In2Ga2Se3Te (Pm, #6), freestanding sheet, 1-layer slab by rVV10 → formation enthalpy -0.4 eV per atom
GdPd2In (Fm-3m), (110) surface, 9.5 Å film by r2SCAN → workfunction 3.3 eV
Sr2Ni4Mg5Zn (Cmmm, #65) by r2SCAN → formation enthalpy 0.0 eV per atom
ZrV2 (P63/mmc), (10-10) surface, 4.5 Å film by PBEsol → surface energy 2.2 J/m^2
ScFeSi (I4/mmm, #139) by PBEsol → formation enthalpy -0.7 eV per atom
Ba3Y4O9 (R3, #146), europium on the yttrium site (Eu_Y) (site 2 of 4), 1/8 substitution by PBEsol → cell length a 6.060 Å, unit-cell edge length c 25.34 Å, average of the 6 shortest interatomic distances from the doping site 2.358 Å, change in average atomic volume 0.630 %
Ti3Ru (P4/mmm), Ta substituting for Ti (14-fold site), 1 in 24 by MS1 → density of states N(E) averaged over approximately EF ± 0.4 eV 1.077 states/eV per atom
CsYMnBr6 (P312), (11-20) surface, 14.0 Å film by HISS → theoretical bandgap energy 5.3 eV